- a-InGaZnO₄ (low density, 5.24 g/cc), O atom (bonded to 1 In and 3 Zn; 3.54 Å from the defect) at an O vacancy holding one H (charge +1; as H on metal; the missing O was bonded to 2 In and 2 Zn; nearest metals In at 2.2 Å, Zn at 2.3 Å, Zn at 3.2 Å, In at 3.3 Å and Ga at 3.5 Å): r²SCAN (remark: such values missed their lab check; a learned potential made the glass; includes a lasting rearrangement of the glass; the sign means little, as η is near 1) quadrupole coupling C_Q of ¹⁷O 1.94 MHz, field-gradient asymmetry η 0.99
- amorphous oxide with a metal composition of In:Ga:Zn = 3:1:2, O atom (bonded to 1 In, 1 Ga and 1 Zn at 1.89 to 2.07 Å), defect-free, melt-quenched sample 2: LAK on r²SCAN geometries (remark: such values missed their lab check; a learned potential made the glass) quadrupole coupling C_Q of ¹⁷O 4.10 MHz
- amorphous oxide with a metal composition of In:Ga:Zn = 2:2:1, O atom (bonded to 1 In and 2 Ga; to 2 In and 2 Ga without the defect; 1.64 Å from the defect) at interstitial H (charge -1; as a hydroxyl; nearest metals Zn at 2.4 Å, Ga at 2.5 Å, In at 2.5 Å, In at 3.0 Å and Ga at 3.2 Å): r²SCAN (remark: such values missed their lab check; a learned potential made the glass; it may ionize in a larger cell; metals trap two of the electrons, and in HSE06 such forms are almost never as stable as charge +1; the sign means little, as η is near 1) quadrupole coupling C_Q of ¹⁷O 3.88 MHz, field-gradient asymmetry η 0.97
- In-Ga-O in the amorphous phase (In:Ga at. ratio 1:1), O atom (bonded to 2 In and 1 Ga; 3.09 Å from the defect) at an O vacancy holding one H (charge -1; as H on metal; the missing O was bonded to 3 In and 1 Ga; nearest metals In at 2.0 Å, Ga at 2.1 Å, In at 2.2 Å, In at 2.4 Å and Ga at 3.2 Å): LAK on r²SCAN geometries (remark: such values missed their lab check; a learned potential made the glass; it may ionize in a larger cell; metals trap two of the electrons, and in HSE06 such forms are almost never as stable as charge +1) quadrupole coupling C_Q of ¹⁷O 5.13 MHz
- amorphous oxide with a metal composition of In:Ga:Zn = 1:1:2, O atom (bonded to 1 In and 3 Zn at 1.84 to 2.21 Å), defect-free, melt-quenched sample 1: LAK on r²SCAN geometries (remark: such values missed their lab check; a learned potential made the glass) quadrupole coupling C_Q of ¹⁷O 2.51 MHz
- amorphous Ga₂O₃ (a-Ga₂O₃), O atom (bonded to 3 Ga; 2.89 Å from the defect) at an O vacancy (charge 0; the missing O was bonded to 3 Ga; nearest metals Ga at 1.4 Å, Ga at 1.5 Å, Ga at 2.3 Å, Ga at 3.2 Å and Ga at 3.6 Å): LAK on r²SCAN geometries (remark: such values missed their lab check; a learned potential made the glass) quadrupole coupling C_Q of ¹⁷O 3.61 MHz
- Ga-Zn-O in the amorphous phase (Ga:Zn at. ratio 2:1), O atom (bonded to 1 Ga and 3 Zn; 3.19 Å from the defect) at an O vacancy holding one H (charge -1; as H on metal; the missing O was bonded to 2 Ga and 2 Zn; nearest metals Ga at 1.1 Å, Ga at 1.7 Å, Zn at 2.5 Å, Ga at 3.2 Å and Zn at 3.4 Å): HSE06 on r²SCAN geometries (remark: such values missed their lab check; a learned potential made the glass; metals trap two of the electrons, and in HSE06 such forms are almost never as stable as charge +1; includes a lasting rearrangement of the glass) quadrupole coupling C_Q of ¹⁷O 3.81 MHz
- amorphous oxide with a metal composition of In:Ga:Zn = 1:4:1, O atom (bonded to 3 Ga; 3.00 Å from the defect) at an O vacancy holding one H (charge +1; as H on metal; the missing O was bonded to 3 Ga; nearest metals Ga at 1.8 Å, Ga at 2.3 Å, Ga at 2.8 Å, Ga at 3.0 Å and Ga at 3.1 Å): r²SCAN (remark: such values missed their lab check; a learned potential made the glass) quadrupole coupling C_Q of ¹⁷O 5.62 MHz, field-gradient asymmetry η 0.46
- amorphous oxide with a metal composition of In:Ga:Zn = 3:1:1, O atom (bonded to 3 In and 1 Ga; 3.31 Å from the defect) at interstitial H (charge -1; as H on metal; nearest metals Ga at 1.6 Å, Ga at 2.1 Å, Ga at 3.1 Å, In at 3.2 Å and In at 3.2 Å): r²SCAN (remark: such values missed their lab check; a learned potential made the glass; usually not the lowest form at this charge) quadrupole coupling C_Q of ¹⁷O 2.77 MHz, field-gradient asymmetry η 0.51
- amorphous oxide with a metal composition of In:Ga:Zn = 1:3:6, O atom (bonded to 1 Ga and 3 Zn; 2.99 Å from the defect) at an O vacancy holding two H (charge 0; as two H on metals; the missing O was bonded to 1 Ga and 3 Zn; nearest metals Ga at 1.9 Å, Zn at 2.0 Å, Zn at 2.0 Å, Zn at 2.3 Å and Ga at 3.4 Å): r²SCAN (remark: such values missed their lab check; a learned potential made the glass) quadrupole coupling C_Q of ¹⁷O -2.81 MHz, field-gradient asymmetry η 0.16
- amorphous oxide with a metal composition of In:Ga:Zn = 2:1:3, O atom (bonded to 2 In and 2 Zn at 2.01 to 2.23 Å) (the lower in coupling of 2 such), defect-free, melt-quenched sample 2: LAK on r²SCAN geometries (remark: such values missed their lab check; a learned potential made the glass) quadrupole coupling C_Q of ¹⁷O 2.63 MHz
- amorphous In-Ga-Zn oxide (In:Ga:Zn = 4:2:3), O atom (of a hydroxyl; neighbours Zn at 2.02 Å (which has 3 O), Zn at 2.06 Å (5 O), In at 2.29 Å (5 O); H at 0.978 Å; 0.98 Å from the defect) at interstitial H (charge -1; as a hydroxyl; nearest metals Zn at 2.3 Å, Zn at 2.3 Å, Zn at 2.5 Å, In at 2.7 Å and In at 3.1 Å): r²SCAN (remark: such values missed their lab check; a learned potential made the glass; it may ionize in a larger cell; metals trap two of the electrons, and in HSE06 such forms are almost never as stable as charge +1) quadrupole coupling C_Q of ¹⁷O -5.03 MHz, field-gradient asymmetry η 0.26
- amorphous In-Ga oxide (In:Ga = 3:1), O atom (bonded to 2 In and 1 Ga; to 3 In and 1 Ga without the defect; 3.71 Å from the defect) at interstitial H (charge -1; as a hydroxyl; nearest metals In at 2.5 Å, In at 2.7 Å, In at 2.7 Å, In at 2.7 Å and In at 2.8 Å): r²SCAN (remark: such values missed their lab check; a learned potential made the glass; it may ionize in a larger cell; metals trap two of the electrons, and in HSE06 such forms are almost never as stable as charge +1) quadrupole coupling C_Q of ¹⁷O 3.16 MHz, field-gradient asymmetry η 0.33
- In-Zn-O in the amorphous phase (In:Zn at. ratio 1:1), O atom (bonded to 3 In and 1 Zn at 2.05 to 2.28 Å), defect-free, melt-quenched sample 4: r²SCAN with semicore states (remark: such values missed their lab check; a learned potential made the glass) quadrupole coupling C_Q of ¹⁷O -1.36 MHz
- Ga-Zn-O in the amorphous phase (Ga:Zn at. ratio 1:5), O atom (bonded to 1 Ga and 2 Zn; 3.58 Å from the defect) at interstitial H (charge -1; as a hydroxyl; nearest metals Ga at 2.4 Å, Zn at 2.5 Å, Zn at 2.5 Å, Zn at 2.6 Å and Zn at 3.0 Å): HSE06 on r²SCAN geometries (remark: such values missed their lab check; a learned potential made the glass; it may ionize in a larger cell; metals trap two of the electrons, and in HSE06 such forms are almost never as stable as charge +1; includes a lasting rearrangement of the glass) quadrupole coupling C_Q of ¹⁷O 5.37 MHz
- amorphous In-Ga-Zn oxide (In:Ga:Zn = 1:2:1), O atom (bonded to 2 In and 1 Ga at 1.83 to 2.20 Å), defect-free, quenched sample 3: r²SCAN (remark: such values missed their lab check; a learned potential made the glass) quadrupole coupling C_Q of ¹⁷O 4.24 MHz, field-gradient asymmetry η 0.62
- amorphous In-Zn oxide (In:Zn = 2:1), O atom (bonded to 3 In; 2.95 Å from the defect) at an O vacancy holding one H (charge +1; as H on metal; the missing O was bonded to 3 In; nearest metals In at 2.0 Å, In at 2.1 Å, In at 2.8 Å, In at 3.3 Å and In at 3.7 Å): r²SCAN (remark: such values missed their lab check; a learned potential made the glass) quadrupole coupling C_Q of ¹⁷O -5.62 MHz, field-gradient asymmetry η 0.61
- amorphous oxide with a metal composition of In:Ga:Zn = 10:1:1, O atom (bonded to 2 In and 1 Ga; 2.52 Å from the defect) at interstitial H (charge -1; as H on metal; nearest metals In at 1.9 Å, In at 2.0 Å, Ga at 2.8 Å, Ga at 3.0 Å and In at 3.1 Å): HSE06 on r²SCAN geometries (remark: such values missed their lab check; a learned potential made the glass; usually not the lowest form at this charge) quadrupole coupling C_Q of ¹⁷O 5.19 MHz
- amorphous In2O3, O atom (bonded to 4 In; 3.45 Å from the defect) at interstitial H (charge -1; as a hydroxyl; nearest metals In at 2.6 Å, In at 2.7 Å, In at 2.7 Å, In at 2.8 Å and In at 2.9 Å): HSE06 on r²SCAN geometries (remark: such values missed their lab check; a learned potential made the glass; it may ionize in a larger cell; metals trap two of the electrons, and in HSE06 such forms are almost never as stable as charge +1) quadrupole coupling C_Q of ¹⁷O 2.48 MHz
- amorphous oxide with a metal composition of In:Ga:Zn = 2:1:1, O atom (bonded to 2 In, 1 Ga and 1 Zn; 3.84 Å from the defect) at an O vacancy (charge +2; the missing O was bonded to 4 In; nearest metals In at 2.1 Å, In at 2.5 Å, In at 2.6 Å, In at 2.7 Å and Zn at 3.6 Å): HSE06 on r²SCAN geometries (remark: such values missed their lab check; a learned potential made the glass) quadrupole coupling C_Q of ¹⁷O 2.67 MHz
- amorphous oxide with a metal composition of In:Ga:Zn = 4:1:1, O atom (bonded to 4 In; 3.47 Å from the defect) at interstitial H (charge +1; as a hydroxyl; nearest metals In at 2.4 Å, In at 2.8 Å, In at 2.8 Å, In at 2.9 Å and Ga at 3.0 Å): LAK on r²SCAN geometries (remark: such values missed their lab check; a learned potential made the glass) quadrupole coupling C_Q of ¹⁷O -1.72 MHz
- amorphous oxide with a metal composition of In:Ga:Zn = 1:3:2, O atom (neighbours Ga at 1.85 Å (which has 4 O), Ga at 1.86 Å (4 O), In at 2.30 Å (6 O); 2.38 Å from the defect) at an O vacancy (charge 0; the missing O was bonded to 1 In and 3 Ga; nearest metals Ga at 1.4 Å, Ga at 1.5 Å, Ga at 2.4 Å, In at 2.4 Å and Ga at 3.2 Å): HSE06 on r²SCAN geometries (remark: such values missed their lab check; a learned potential made the glass) quadrupole coupling C_Q of ¹⁷O 6.00 MHz, field-gradient asymmetry η 0.46
- Ga-Zn-O in the amorphous phase (Ga:Zn at. ratio 1:2), O atom (bonded to 1 Ga and 3 Zn; 3.46 Å from the defect) at interstitial H (charge -1; as a hydroxyl; nearest metals Ga at 2.3 Å, Zn at 2.3 Å, Zn at 2.4 Å, Zn at 2.6 Å and Zn at 2.7 Å): r²SCAN (remark: such values missed their lab check; a learned potential made the glass; metals trap two of the electrons, and in HSE06 such forms are almost never as stable as charge +1; includes a lasting rearrangement of the glass) quadrupole coupling C_Q of ¹⁷O -1.45 MHz, field-gradient asymmetry η 0.62